{"formula": "CaNd2FeO6", "sg": "R-3", "xc": "GGA-PBEsol", "enthalpy of formation [eV per atom]": -2.70}
{"formula": "La2LuAlO6", "sg": "Cm, no. 8", "xc": "SevenNet-l3i5 (machine-learned potential)", "enthalpy of formation [eV per atom]": -3.28}
{"formula": "HfTi3O8", "sg": "P-4m2, no. 115", "xc": "GGA-PBE", "enthalpy of formation [eV per atom]": -3.05}
{"formula": "KMo2S6", "sg": "Fd-3m, no. 227", "xc": "MACE-MPA-0 (machine-learned potential)", "enthalpy of formation [eV per atom]": -0.39}
{"formula": "Na2ZrMoO6", "sg": "R3, no. 146", "xc": "GGA-PBEsol", "enthalpy of formation [eV per atom]": -2.45}
{"formula": "ZrTiWSi6", "sg": "P2, no. 3", "xc": "r²SCAN", "enthalpy of formation [eV per atom]": -0.42}
{"formula": "ZrNbTi2Si4", "sg": "Pmm2, no. 25", "xc": "GGA-PBEsol", "enthalpy of formation [eV per atom]": -0.56}
{"formula": "RuNiSi2", "sg": "P2_1, no. 4", "xc": "optB88-vdW", "remark": "doubtful: it includes the strain energy of another functional's geometry", "enthalpy of formation [eV per atom]": -0.44}
{"formula": "MnPtO3", "sg": "R3c", "xc": "GGA-PBEsol", "enthalpy of formation [eV per atom]": -0.91}
{"formula": "SrSnTi2O6", "sg": "P4mm, no. 99", "xc": "PW91", "remark": "doubtful: it includes the strain energy of another functional's geometry", "enthalpy of formation [eV per atom]": -2.70}
{"formula": "SnGeTe4", "sg": "Cmc2_1, no. 36", "xc": "GGA-PBE", "enthalpy of formation [eV per atom]": -0.06}
{"formula": "Cu3Fe2Ni5", "sg": "P4/mmm", "xc": "GGA-PBEsol", "remark": "doubtful: it includes the strain energy of another functional's geometry", "enthalpy of formation [eV per atom]": 0.08}
{"formula": "EuSi3", "sg": "P4/mmm, no. 123", "xc": "r²SCAN", "enthalpy of formation [eV per atom]": -0.04}
{"formula": "YIn3N4", "sg": "Pm-3m", "xc": "r²SCAN", "enthalpy of formation [eV per atom]": -0.41}
{"formula": "Cs2Pb2Br5I", "sg": "Cmmm", "xc": "GGA-PBEsol", "enthalpy of formation [eV per atom]": -1.37}
{"formula": "Zn3Sc2O6", "sg": "R3m, no. 160", "xc": "SevenNet-l3i5 (machine-learned potential)", "enthalpy of formation [eV per atom]": -2.33}
{"formula": "WC-type TaAs", "xc": "PET-OMat-S (machine-learned potential)", "enthalpy of formation [eV per atom]": -0.51}
{"formula": "Y2Mn3Sb3O14", "sg": "C2/m, no. 12", "xc": "PBE+U", "enthalpy of formation [eV per atom]": -2.48}
{"formula": "Al3As2Sb", "sg": "P3m1, no. 156", "xc": "r²SCAN", "enthalpy of formation [eV per atom]": -0.48}
{"formula": "CoRu2Si6", "sg": "Immm, no. 71", "xc": "LDA", "remark": "doubtful: it includes the strain energy of another functional's geometry", "enthalpy of formation [eV per atom]": -0.47}
{"formula": "BiInGa2O6", "sg": "R3, no. 146", "xc": "GGA-PBEsol", "enthalpy of formation [eV per atom]": -1.62}
{"formula": "HfSi2CGe2", "sg": "P3m1, no. 156", "xc": "GGA-PBE", "remark": "doubtful: it includes the strain energy of another functional's geometry", "enthalpy of formation [eV per atom]": 0.17}
{"formula": "HfGeO4", "sg": "Cmmm, no. 65", "xc": "GGA-PBE", "enthalpy of formation [eV per atom]": -2.49}
{"formula": "Ga2AsSb", "sg": "P3m1", "xc": "r²SCAN", "enthalpy of formation [eV per atom]": -0.29}
{"formula": "TaRuCo2", "sg": "P4/mmm, no. 123", "xc": "SCAN", "remark": "doubtful: it includes the strain energy of another functional's geometry", "enthalpy of formation [eV per atom]": -0.13}
{"formula": "Hf2Co3Pt3B2", "sg": "P4mm, no. 99", "xc": "GGA-PBE", "enthalpy of formation [eV per atom]": -0.53}
{"formula": "WRe3O12", "sg": "Pmm2, no. 25", "xc": "optB88-vdW", "remark": "doubtful: it includes the strain energy of another functional's geometry", "enthalpy of formation [eV per atom]": -1.81}
{"formula": "RuPd2NiSi2", "sg": "P3m1", "xc": "GGA-PBE", "remark": "doubtful: it includes the strain energy of another functional's geometry", "enthalpy of formation [eV per atom]": -0.37}
{"formula": "AgIn", "sg": "P4/mmm", "case": "started as P4/mmm", "xc": "GGA-PBEsol", "enthalpy of formation [eV per atom]": 0.00}
{"formula": "TaRuIrCo", "sg": "Pmmm, no. 47", "xc": "r²SCAN", "enthalpy of formation [eV per atom]": -0.36}
{"formula": "AuCuSn8", "sg": "C222, no. 21", "xc": "SevenNet-l3i5 (machine-learned potential)", "enthalpy of formation [eV per atom]": -0.03}
{"formula": "W2MoReS8", "sg": "Pmm2", "xc": "PBE+D3(BJ)", "enthalpy of formation [eV per atom]": -0.84}